(110)-oriented tetragonal Ru₃PtGeSi₃ surface (P4mm, No. 99), 6.3 Å thick film
functional: r2SCAN meta-GGA
mean distance to the nearest neighbour: 2.458 Å
distance between the film's outermost nuclei: 5.011 Å
shortest distance between two atoms: 2.375 Å

(101)-oriented tetragonal BaIr₂B₂ surface (I4/mmm, No. 139), 3.7 Å thick film
functional: r2SCAN meta-GGA
mean distance to the nearest neighbour: 2.277 Å
distance between the film's outermost nuclei: 2.327 Å
shortest distance between two atoms: 2.029 Å

(110)-oriented cubic RuPtZnAl surface (F4̄3m, No. 216), 4.2 Å thick film
functional: r2SCAN meta-GGA
mean distance to the nearest neighbour: 2.562 Å
distance between the film's outermost nuclei: 2.562 Å
shortest distance between two atoms: 2.530 Å

TiRu₂Ge, (110) slab, t ≈ 8 Å, outermost Ge atoms replaced with Sn
functional: GGA-PBEsol
mean distance to the nearest neighbour: 2.554 Å
height between the outermost atoms: 7.223 Å
distance from a replaced site to the nearest atom of the rest of the film: 2.662 Å

CeSn (P63/mmc), (10-10) surface, 7.5 Å film
functional: r2SCAN meta-GGA
mean distance to the nearest neighbour: 3.098 Å
distance between the film's outermost nuclei: 5.632 Å
shortest distance between two atoms: 3.091 Å

trigonal InSiTe₃ (P3̄1m, No. 162), isolated sheet, 1 monolayer
functional: HSE06+D3
mean distance to the nearest neighbour: 2.562 Å
height between the outermost atoms: 3.774 Å
lattice constant a: 7.053 Å

(110)-oriented tetragonal ScAg₈ surface (I4/mmm, No. 139), 12.2 Å thick film
functional: r2SCAN meta-GGA
mean distance to the nearest neighbour: 2.890 Å
distance between the film's outermost nuclei: 10.36 Å
shortest distance between two atoms: 2.856 Å

Mg4NiAu2 (R-3m), (10-10) surface, 3.9 Å film
functional: r2SCAN meta-GGA
mean distance to the nearest neighbour: 2.596 Å
distance between the film's outermost nuclei: 3.182 Å
shortest distance between two atoms: 2.420 Å

(101̄1)-oriented rhombohedral RhPt₂Sn₄ surface (R3̄m, No. 166), 3.6 Å thick film
functional: r2SCAN meta-GGA
mean distance to the nearest neighbour: 2.629 Å
distance between the film's outermost nuclei: 1.936 Å
shortest distance between two atoms: 2.615 Å

(010)-oriented monoclinic PtPd₅ surface (C2/m, No. 12), 4.1 Å thick film
functional: r2SCAN meta-GGA
mean distance to the nearest neighbour: 2.669 Å
distance between the film's outermost nuclei: 2.638 Å
shortest distance between two atoms: 2.637 Å

(101)-oriented tetragonal AgTaO₃ surface, 8.0 Å thick film
functional: HSE06 hybrid DFT
mean distance to the nearest neighbour: 1.963 Å
distance between the film's outermost nuclei: 9.300 Å
shortest distance between two atoms: 1.811 Å

(100)-oriented tetragonal Nb₂Ir₂In surface (P4/mbm, No. 127), 11.5 Å thick film
functional: r2SCAN meta-GGA
mean distance to the nearest neighbour: 2.711 Å
distance between the film's outermost nuclei: 9.767 Å
shortest distance between two atoms: 2.625 Å